First-principles data

At the r2SCAN meta-GGA level, the (101) surface of GaZn2AgS4 (I-42m, No. 121) (top layer half a plane of Ag, then S, from the bulk band edges) shows an electron affinity of 4.00 eV. According to r2SCAN+rVV10, the (101) surface of Mg2HgCdSe4 (I-42m) (ending in half a plane of Se over Hg, from the bulk band edges) has an electron affinity of 5.11 eV.